When a neutral Zn-on-In antisite (site 1 of 2) in ZnIn2SnO6 (R3) (40-atom cell) is calculated with HISS, the calculated widest DOS gap near the Fermi level EF is 3.378 eV, the calculated highest occupied to lowest unoccupied eigenvalue gap is 0.000 eV, the net magnetic moment of the simulation cell (spin only) is 1 μ_B and the maximum spin magnetic moment on a single atom is 0.157 μ_B.
We ran r²SCAN on the (11-20) facet of BaZnGe (P63/mmc, hexagonal) (8.8-Å-thick slab) and found that its ionisation energy is 3.00 eV.